initially bare Ir(100), after adsorbing 13.6 O per nm², removal of one surface atom as IrO2(g), 1.18 nm² cell | RPBE//r²SCAN+rVV10 (remark: not checked against measurements; an upper bound) | removal energy (at the easiest site found, with any ligands taken from the surface): 2.94 eV
α-MoO3(010) (initially bare) at a coverage of 10.8 HBr/nm², removal of one surface atom as H2O(g), simulation cell with a 1.29 nm² cross-section parallel to the surface | HSE06//r²SCAN+rVV10 (remark: not checked against measurements; a rebuilt layer, which a real surface needn't reach; an upper bound; the slab may be too thin) | removal energy (at the easiest site found, with any ligands taken from the surface): 0.55 eV